- TaPO5 (P4/nmm, No. 129): DFT-PBEsol lowest optical phonon at the zone centre (negative if imaginary) 36.79 cm⁻¹, mean lattice thermal conductivity at 300 K 13.17 W/(m K), lattice thermal conductivity across the c axis at 300 K 14.50 W/(m K), lattice thermal conductivity along the c axis at 300 K 10.50 W/(m K), mean lattice thermal conductivity at 300 K with a single isotope of each element 13.18 W/(m K)
- Sr-Al compound Sr3Al (P4/mmm, No. 123): DFT-PBEsol formation energy -0.05 eV/atom
- Al7P2As3N2 (R3m): DFT-PBEsol lowest optical phonon at the zone centre (negative if imaginary) 43.26 cm⁻¹
- BaPb2Br5Cl (Cm, No. 8): PET-OMat-S (machine-learned potential) bulk modulus 17 GPa
- Al3InS4Se2 (Cm, No. 8): DFT-r2SCAN highest zone-centre vibration of the computed cell 483.5 cm⁻¹, energy of mixing from In2S2Se and Al2S2Se in the I41md structure -1.252 meV/atom
- RbK2TlBr4 (P2/m), +1.2% biaxial strain in the (001) plane: RS-DDH+SOC calculated band gap 5.72 eV
- MgCd4Se5 (R3m): DFT-HSE06 calculated band gap 1.76 eV
- infinite-layer LaNiO2, -2% equibiaxial strain in (100): PBEsol+DMFT largest lasting moment of a d shell in the paramagnet 0.754 μB, largest instantaneous moment of a d shell 1.080 μB
- V6C5 (C2/m), on the lattice of Nb6C5: r2SCAN+SOC density of states within about 0.4 eV of the Fermi level 0.645 states/eV per atom
- Ti-Ir-Rh compound Ti3IrRh2 (P4/mmm, No. 123): DFT-r2SCAN formation energy -0.85 eV/atom
- GaAl6BN8 (F-43m): WC (remark: doubtful: it includes the strain energy of another functional's geometry) formation energy -1.37 eV/atom
- W-Cu-Al compound WCuAl4 (P4/mmm, No. 123): DFT-PBEsol lowest optical phonon at the zone centre (negative if imaginary) 136.3 cm⁻¹, resistivity from phonons at 300 K (in the basal plane) 22.97 μΩ cm, resistivity from phonons at 300 K (along c) 21.06 μΩ cm, electron-phonon coupling constant λ 0.378, electrons' mean free path at 300 K 7.514 nm
- Hf-Zr-Al compound HfZr2Al (I4/mmm, No. 139): DFT-r2SCAN density 7.693 g/cm³, mean distance to the nearest neighbour 3.025 Å, lattice constant a 4.279 Å, lattice constant c 9.147 Å, mean distance from the Hf site to its 12 nearest neighbours 3.096 Å
- Mo3S4Se2 (P3m1, No. 156): rVV10 volume 19.3 Å³/atom
- Hf-Ti-Pd compound Hf3TiPd2 (P4mm, No. 99), -2.4% (001) biaxial strain, out-of-plane dimension fixed: DFT-r2SCAN lowest optical phonon at the zone centre (negative if imaginary) 68.75 cm⁻¹
- Ba2GeSe4 (Ama2, No. 40), -2.4% equibiaxial strain in (001): DFT-HSE06 calculated band gap 2.66 eV
- V-Mo-Ni compound VMoNi10 (P-1, No. 2): DFT (LDA) (remark: doubtful: it includes the strain energy of another functional's geometry) formation energy -0.14 eV/atom
- Ag2ZnGeTe4 (I-42m, No. 121): PBEsol+D3(BJ) (remark: doubtful: it includes the strain energy of another functional's geometry) formation energy 0.01 eV/atom
- SnSi2 (I-4m2), +2% biaxial strain in the (001) plane: DFT (LDA) volume 24.7 Å³/atom
- Ni2CuIn4 (I4/mmm): DFT (LDA) formation energy -0.08 eV/atom
- Bi2O2S (P-3m1, No. 164), +1% equibiaxial strain in (0001): DFT-HSE06 volume 18.5 Å³/atom
- NaLiCuPS4 (I-4), -0.8% biaxial strain in the (001) plane: DFT-PBEsol (remark: without LO-TO splitting) highest zone-center phonon frequency 517 cm-1
- cadmium zinc telluride Cd3ZnTe4 (Amm2, No. 38), under uniaxial strain of +1.5% in the [100] direction: DFT (LDA) calculated smallest direct gap 0.452 eV
- Al2NiSi (P63/mmc): DFT-PBEsol (remark: doubtful: the cell is unstable against strain in DFT) elastic constant C11 117.4 GPa, elastic constant C12 173.9 GPa, elastic constant C13 71.08 GPa, elastic constant C33 204.6 GPa, elastic constant C44 30.26 GPa
- Mg2CdZn3Te6 (P3m1), +2.4% biaxial strain in the (0001) plane: DFT-r2SCAN strain normal to the (0001) plane -1.566 %
- Na2Ga2O2SSe (Pm, No. 6), +2% equibiaxial strain in (001): DFT-r2SCAN (remark: without LO-TO splitting) highest zone-center phonon frequency 695 cm-1
- NiSbAs (P21/c, No. 14): PET-OMAD-S (machine-learned potential) shear modulus (Hill average) 45.50 GPa, Young's modulus (Hill average) 119.5 GPa, Poisson's ratio (Hill average) 0.313, longitudinal speed of sound in a polycrystal 4.652 km/s, transverse speed of sound in a polycrystal 2.428 km/s, elastic Debye temperature 306.8 K
- rubidium lanthanum thallium bromide RbLaTl2Br6 (R3, No. 146): DFT-PBEsol hole mass (harmonic mean over directions) 1.191 m_e
- Mg2Zn3S4Se (Imm2, No. 44): PET-MAD-S 1.6 (machine-learned potential) bulk modulus 66 GPa
- magnesium cadmium zinc sulfide MgCdZn2S4 (P3m1, No. 156): DFT-PBEsol bulk modulus 67 GPa
- magnesium palladium antimonide Mg2Pd3Sb (P-3m1, No. 164), +2.4% equibiaxial strain in (0001): PET-MAD-S 1.6 (machine-learned potential) lowest optical phonon at the zone centre (negative if imaginary) 57.11 cm⁻¹
- silver manganese gallium telluride AgMn2GaTe4 (I-42m, No. 121), in the unit cell of AgMn2InTe4: SevenNet-l3i5 (machine-learned potential) lowest optical phonon at the zone centre (negative if imaginary) 44.81 cm⁻¹